With r2SCAN+rVV10, we obtain for EtI adsorbed on bare TiN(100) (coverage 0.86 per nm², intact) a net Bader charge on the adsorbate of -0.03 e and a work function change on adsorption of -0.28 eV.
Calculations on the gas-phase reaction Cu(dmap)2 → Cu(dmap) + dmap (dmap: 1-dimethylamino-2-propoxide) with PBE0-D3(BJ) (remark: not checked against measurements) yield a reaction enthalpy at 298 K of 349.0 kJ/mol and a reaction entropy at 298 K and 1 bar of 225 J/(mol K).
Calculations on an O atom (bonded to 1 In, 1 Ga and 1 Zn at 1.80 to 2.14 Å) in amorphous In-Ga-Zn-O (In:Ga:Zn = 2:3:1) (defect-free, quenched sample 2) with HSE06 on r2SCAN geometries (remark: such values missed their lab check; a learned potential made the glass) yield a quadrupole coupling C_Q of ¹⁷O of 4.99 MHz.
Calculations on an ordered monolayer of the alkene C10H20 (Ge-H* + R-CH=CH2 → Ge-CH2CH2R*, R = octyl) on (100)-oriented germanium (2x1 reconstruction, each dimer atom passivated by one hydrogen atom) (3.13 molecules per nm², 1 per cell) with r2SCAN+rVV10 on rev-vdW-DF2 geometries (remark: not checked against measurements) yield a reaction energy per molecule (from the uncoated surface and the gas, negative if favourable) of -2.09 eV.
Calculations on N-covered Ni(111) surface (atomic N adlayer) (0.85 nm² cell) with rev-vdW-DF2 (remark: not checked against measurements; at best metastable in rev-vdW-DF2; lies above a mixture of thinner and denser layers in rev-vdW-DF2; may be far too high, as forms that rebuild the surface were set aside) yield a mean formation energy per adsorbate (13.0 per nm², against N2(g)) of 0.40 eV.
With HSE06 on r2SCAN geometries, we obtain for interstitial Rh in amorphous InGaZnO₄ (charge +3, Fermi level at mid-gap, mean over cells' lowest sites) (remark: not checked against measurements; a learned potential made the glass) a solution energy (against a free Rh atom) of -5.87 eV.
Calculations on the aqueous cleavage of the Si-Cl bond of Si(OSiH3)(OH)2-Cl (a cluster model of SiO2 with leftover Cl) by water (helped by HF) (3 further explicit waters, etchant at 1 mol/L, associative path) with r2SCAN-D4/SMD//B3LYP-D4 (remark: this method missed its lab check) yield a Gibbs energy of the reactant complex relative to the separated reactants (25 °C) of 12.8 kJ/mol, a Gibbs energy of the first transition state relative to the separated reactants (Si-O forms and H transfer, 25 °C) of 41.6 kJ/mol, a Gibbs energy of the intermediate relative to the separated reactants (adduct, 25 °C) of 24.3 kJ/mol, a Gibbs energy of the second transition state relative to the separated reactants (Si-Cl breaks and H transfer, 25 °C) of 25.2 kJ/mol and a Gibbs energy of the product complex relative to the separated reactants (25 °C) of -26.2 kJ/mol.
Calculations on gaseous GaMe(OMe)2 (name: dimethoxo(methyl)gallium) with ωB97M-V//ωB97X-D3(BJ) yield a change in the cation's energy on relaxing from the neutral's geometry (the cation is rearranged) of -1.22 eV.
With r2SCAN-D4//ωB97X-D3(BJ), we obtain for the gas-phase reaction Mo(N(CH3)2)4 + SiH3NHSiH3 → Mo(N(SiH3)2)(N(CH3)2)3 + HN(CH3)2 (second reactant: a molecular model of an imide bridge; surface modeled: silicon nitride) (remark: not checked against measurements) an activation enthalpy at 298 K (from separated reactants, singlet path) of 33.4 kJ/mol.
With PBEsol (partly with r2SCAN force constants) + T-matrix and Boltzmann transport, we obtain for indium-site lanthanum (LaIn) in ZnInGaO₄ (R3m) (ordered model, neutral, 1e20 defects/cm³) (remark: the same calculation in r2SCAN missed its lab check; the real, disordered material conducts heat much less well) a mean phonon-defect scattering rate (0.5 THz) of 0.0096 ns⁻¹, a mean phonon-defect scattering rate (1 THz) of 0.18 ns⁻¹, a mean phonon-defect scattering rate (1.5 THz) of 3.4 ns⁻¹, a mean phonon-defect scattering rate (2 THz) of 16 ns⁻¹, a mean phonon-defect scattering rate (3 THz) of 36 ns⁻¹ and a mean phonon-defect scattering rate (4 THz) of 38 ns⁻¹.
With r2SCAN+rVV10, we obtain for palladium cluster containing 5 atoms, supported on copper(111) (unreacted with the surface) (remark: this method missed its lab check) an energy of the heaped or upright form less the flat-lying form of 1.11 eV.
Calculations on the ligand transfer F* + Hhfac → hfac* + HF, which hands hfac to a top Al atom (originally bonded to 6 F) on α-AlF3(01-12) at its sixfold site (1.92 nm² cell) with RPBE//r2SCAN+rVV10 (remark: r2SCAN+rVV10 missed its lab check on barriers) yield an activation barrier (from the adsorbed state) of 1.97 eV, a transition-state energy (relative to the separated reactants) of 1.65 eV and a reverse barrier (from the adsorbed products) of 1.90 eV.
Calculations on SiF2 adsorbed on Si-terminated tetragonal MoSi2(112) with r2SCAN+rVV10//rev-vdW-DF2 (remark: the same calculation in rev-vdW-DF2 missed its lab check) yield an adsorption energy (negative if bound) of -2.23 eV and a formation energy (against HF(g), SiH4(g) and H2(g)) of -3.09 eV.
With scalar-relativistic PBE0, we obtain for an isolated system of one neutral gallium atom and one neutral rhenium atom (lowest electronic state found, relative to the separate atoms) (remark: not checked against measurements; lacks spin-orbit coupling, which matters here) an interaction energy (1.6 Å apart) of 10.97 eV, an interaction energy (1.8 Å apart) of 3.210 eV, an interaction energy (2 Å apart) of 0.077 eV and an interaction energy (2.2 Å apart) of -0.917 eV.
Calculations on cleavage fracture on a (111) plane decorated with Be_Rh substitutional defects in Rh (Fm-3m) (4.0 Be per nm² or 1 per 4 primitive cells of the plane, neutral cell, cut between atomic planes 2.19 Å apart) with r2SCAN+rVV10 on r2SCAN geometries (remark: the same calculation in r2SCAN missed its lab check) yield a change in the relaxed work of separation per Be atom (its segregation energy from the crystal to the new surface, negative if it embrittles) of -0.17 eV and a relative change in the relaxed work of separation (from the pure crystal's) of -2.1 %.
With r2SCAN+rVV10, we obtain for the reaction N-H* + HfCl4 → N-HfCl3* + HCl on non-crystalline Si₃N₄ with areal densities of 4.3 F and 4.3 NH per square nanometre (1.16 nm² cell) (remark: one patch of a glass that a learned potential made; the slab has a lower form) a H-Cl distance at the transition state (a bond that the reaction forms) of 1.41 Å, a Hf-N distance at the transition state (a bond that the reaction forms) of 2.07 Å, a N-H distance at the transition state (a bond that the reaction breaks) of 1.55 Å, a Hf-Cl distance at the transition state (a bond that the reaction breaks) of 2.96 Å, a lower bound on the transition state's imaginary frequency of 219 cm-1 and a zero-point correction to the transition-state energy (relative to the separated reactants) of -0.13 eV.
With transition-state theory on r2SCAN+rVV10, we obtain for the reaction MoF6 → MoF5* + F* on bare Ru(0001) (1.01 nm² cell, gas at 10 Pa) (remark: this method missed its lab check on sticking probabilities) a Arrhenius activation energy of the reaction from the adsorbed state (250 °C) of 0.05 eV, a log10 of the prefactor of the reaction from the adsorbed state in s⁻¹ (250 °C) of 12.7, a log10 of the rate constant of the reaction from the adsorbed state in s⁻¹ (250 °C) of 12.3, a log10 of the reverse rate constant in s⁻¹ (250 °C) of 6.3 and a log10 of the reaction probability per collision (250 °C) of 0.0.
Calculations on Co(C₂H₅)Cl(ads) → CoCl(ads) + C₂H₅(ads) on Co(0001) with harmonic transition-state theory on rev-vdW-DF2 (remark: this method missed its lab check on barriers) yield a log10 of the forward rate constant in s⁻¹ (200 °C) of 7.5, a log10 of the forward rate constant in s⁻¹ (300 °C) of 8.5, a log10 of the forward rate constant in s⁻¹ (400 °C) of 9.1 and a log10 of the backward rate constant in s⁻¹ (300 °C, per site at unit coverages) of 9.9.
Calculations on the gas-phase protolysis Rh(acac)(cod) + HI → Rh(cod)I + Hacac (Hacac: acetylacetone (enol), acac: acetylacetonate, cod: 1,5-cyclooctadiene) with PBE0-D3(BJ)//ωB97X-D3(BJ) (remark: the same calculation in ωB97M-V missed its lab check on transition metals' reaction enthalpies) yield a reaction enthalpy at 298 K of 10.2 kJ/mol.
With r2SCAN, we obtain for an In atom (bonded to 5 O at 2.09 to 2.19 Å) in amorphous In-Ga-Zn oxide (In:Ga:Zn = 1:3:2) (defect-free, quenched sample 2) (remark: such values missed their lab check, which had only other elements; a learned potential made the glass; the sign means little, as η is near 1) a quadrupole coupling C_Q of ¹¹⁵In of -94 MHz and a field-gradient asymmetry η of 0.94.
Calculations on monoclinic ZrO₂, space group P21/c, doped with magnesium (3.12% of cation sites) and containing 1.56% compensating oxygen vacancies (clamped to the polar phase's (111) plane at -1% biaxial strain, in its own lowest orientation, one quasi-random Zr31MgO63 cell) with r2SCAN (remark: not checked against measurements; the monoclinic phase is strongly distorted) yield an energy relative to the polar Pca21 film of 11.1 meV per formula unit.
Calculations on the reaction O(surface) + 2 HF(g) → 2 F(surface) + H2O(g) on rearranged F-bearing amorphous HfO₂ surface in which 3.3 O atoms per nm² have each been replaced by 2 F (1.20 nm² cell) with HSE06//r2SCAN+rVV10 (remark: not checked against measurements; a rebuilt layer, which a real surface needn't reach; one patch of a glass that a learned potential made; the slab may be too thin) yield a mean reaction energy (from zero up to this coverage) of -1.40 eV and a mean reaction energy (from 2.5 per nm² up to this coverage) of -1.32 eV.
With HSE06, we obtain for polar orthorhombic (space group No. 29) ZrO₂ co-substituted with La (6.25% of cation sites) and Si (3.12% of cation sites) plus compensating O-site vacancies (1.56% of O sites) (stress-free, one quasi-random Zr29La2SiO63 cell, single domain, axis 1 the long one and 3 along the polarization as counted from fluorite) (remark: not checked against measurements; the polar phase is strongly distorted) a piezoelectric constant d33,f of a clamped film (along c) of -2.92 pm/V.
With scalar-relativistic PBE0, we obtain for the isolated neutral O–O diatomic system (lowest electronic state found, relative to the separate atoms) (remark: not checked against measurements) an interaction energy (0.8 Å apart) of 13.80 eV, an interaction energy (0.9 Å apart) of 2.501 eV, an interaction energy (1 Å apart) of -2.814 eV and an interaction energy (1.1 Å apart) of -4.941 eV.